Computed values

Crystal	Symmetry	System	Method	Remark	Result
orthorhombic Sr4SSe3	Cmmm	in the Ba4SSe3 lattice	PBEsol+D3(BJ)	-	calculated band gap 2.16 eV
rhombohedral lanthanum gold oxide (LaAuO2)	R-3m	+1.5% biaxial strain in (0001), no Poisson relaxation	N12	without LO-TO splitting	highest phonon wavenumber at q = 0 (without LO–TO splitting) 607 cm^-1
BaLi2Se2	I4/mmm	-	B3LYP	-	calculated min. direct gap 3.058 eV
rhombohedral Sn2Si3Ge5	R3m	under +2.25% shear between [0001] and [1-100]	HSE06 hybrid DFT	-	calculated band gap 0.37 eV
rhombohedral Ga2Al2P3Sb	R3m	-	AM05	doubtful: it includes the strain energy of another functional's geometry	E_f -0.30 eV per atom
monoclinic nickel monoaluminide	C2/m	-	RPA@r2SCAN	-	ΔE relative to the CsCl-type structure 61.77 meV per atom
monoclinic Ag2CdGeSe2Te2	C2	uniaxial [010] strain of +1%, laterally clamped	DFT (PBEsol)	without LO-TO splitting	highest phonon wavenumber at q = 0 (without LO–TO splitting) 244 cm^-1
tetragonal Ba-Ag-Pb compound BaAg3Pb	I4mm	-	PET-OMAD-S (machine-learned potential)	-	cell volume per atom 26.1 Å³ per atom